Simulation summary

[GW (G₀W₀@r2SCAN)] Hf3TiO8 (Cmmm), on the lattice of Hf3ZrO8: calculated smallest direct gap = 3.038 eV
[HSE06 hybrid DFT] Sr3Ga2As4 (C2/c), biaxially strained by -1.6% in the (100) plane: calculated smallest direct gap = 1.492 eV, energy relative to the unstrained cell = 5.119 meV/atom, mean in-plane stress, positive in tension = -1.720 GPa
[HSE06 hybrid DFT] LaIrPb2 (Cmcm): volume = 26.8 Å³/atom
[HSE06 hybrid DFT] YSc5AlN7 (R3m): calculated smallest direct gap = 2.061 eV